Calculated properties

The etch step (*O)3ZrF + HF(g) → (*O)2ZrF2···*OH (HF adding across the Zr-O back bond; Zr in place of the reacting Si atom) on α-cristobalite SiO2(101) slab terminated by 4.9 single Si–OH groups per nm² of surface (1.63 nm² surface cell) was studied in HSE06-D3(BJ)//r²SCAN+rVV10 with a CCSD(T) cluster correction (remark: r2SCAN+rVV10 missed its lab check on barriers; a lower path may exist), where its transition-state energy (relative to the separated reactants) equals -0.34 eV and its reverse barrier equals 0.46 eV.
The reaction Mo(NMe2)4 → Mo(NMe2)3* + NMe2* (Mo(NMe2)4 = tetrakis(dimethylamido)molybdenum) at a full inhibitor layer of acetic acid (bound by AcOH → C2H3O2* + ½ H2; 7.4 per nm²) on W (110), bare (1.48 nm² supercell) was studied in rev-vdW-DF2//r²SCAN+rVV10 (remark: not checked against measurements; from a constrained structure, not a true saddle; the inhibitors move aside, over an unknown barrier), where its transition-state energy (relative to the separated reactants) equals 7.65 eV, its activation barrier (from the adsorbed state) equals 8.13 eV and its shift of the transition-state energy by the inhibitor (inhibited less uninhibited surface, each at its best site) equals 11.89 eV.
The reaction [C6H5S]* + HfCl4 → Cl* + [C6H5S]HfCl3 at a full inhibitor layer of benzenethiol (bound by PhSH → C6H5S* + ½ H2; 5.4 per nm²), less one molecule per cell, on bare Cu(111) (1.48 nm² cell) was studied in rev-vdW-DF2//r²SCAN+rVV10 (remark: not checked against measurements; from a constrained structure, not a true saddle; the products lie above the transition state; the top may be a constrained point on the way into the layer), where its transition-state energy (relative to the separated reactants) equals 0.87 eV.
The reaction O-H* + HfCp(NMe2)3 → O-Hf(C5H5)(NMe2)2* + HNMe2 (HfCp(NMe2)3 = (cyclopentadienyl)tris(dimethylamido)hafnium) at a full inhibitor layer of butyl(dimethylamino)dimethylsilane (bound by SiMe2(nBu)(NMe2) + H* → SiC6H15* + C2H7N; 2.5 per nm²), less one molecule per cell, on amorphous HfO2 with 6.7 OH per 100 Å² of surface (1.19 nm² supercell) was studied in HSE06-D3(BJ)//r²SCAN+rVV10 (remark: not checked against measurements; one patch of a glass that a learned potential made), where its transition-state energy (relative to the separated reactants) equals 0.00 eV, its activation barrier (from the adsorbed state) equals 1.03 eV, its shift of the transition-state energy by the inhibitor (inhibited less uninhibited surface, each at its best site) equals 1.75 eV, its reaction energy (from the separated reactants to the adsorbed products) equals -0.79 eV and its reaction energy (from the separated reactants to the separated products) equals -1.00 eV.